First-principles data

At the r2SCAN level, Zn impurity in OsAl (Pm-3m, cubic) (rich limits set by the pure elements or spontaneous vacancies, ignoring other compounds) (remark: this method missed its lab check; this route is in doubt) shows an equilibrium activation energy of diffusion by Os vacancies, from its most stable site (Os-rich) of 4.26 eV, an equilibrium activation energy of diffusion by Al vacancies, from its most stable site (Os-rich) of 6.66 eV, an equilibrium activation energy of diffusion by Os vacancies, from its most stable site (Al-rich) of 3.37 eV and an equilibrium activation energy of diffusion by Al vacancies, from its most stable site (Al-rich) of 9.32 eV.